Computed values

At the PET-OMat-S (machine-learned potential) level, Ge3Sn (space group P3m1) shows a ΔEf of 0.0 eV atom⁻¹.
At the r2SCAN+D3(BJ) level, Mg3TeSe2 (space group Cmc21) shows an excess enthalpy over a mechanical mixture of P63mc MgTe and P63mc MgSe of 7.891 meV/atom.
According to PET-MAD-S 1.6 (machine-learned potential), the (010) facet of monoclinic ordered CdS0.6Se0.4 (space group Cm) (8.5 Å film) has a surface energy of 0.4 J/m².
At the r2SCAN level, As substituting for S in BaNa2S2 (space group P-3m1) (1 in 12) shows a total spin moment per cell of 1 μB and a maximum local spin moment of 0.337 μB.
At the PBEsol level, N incorporated on the O sublattice (N_{O}) (3-fold site) in fergusonite YNbO4 (space group C2/c) (12.5% N) shows an a of 7.123 Å, a b lattice parameter of 10.95 Å, a c lattice constant of 5.101 Å, a mean nearest-neighbor distance dNN of the dopant site of 1.911 Å and a per-atom volume change ΔV/V0 of 1.496 %.
At the MACE-MPA-0 (machine-learned potential) level, tetragonal Cr1 N2 Ti1 (space group P4/mmm) (remark: without LO-TO splitting) shows an ω_max(Γ) of 415 cm⁻¹.
At the optB88-vdW level, Sn incorporated on the P sublattice (Sn_{P}) (4-fold site) in a sheet of C2 P1 Ta1 (1 in 8) (remark: doubtful) shows a vacuum work function of 5.7 eV.
At the PBE level, the (110) surface of LiTiO2 (space group P4/mmm) (4.2 Å film) shows a surface energy of 0.6 J/m².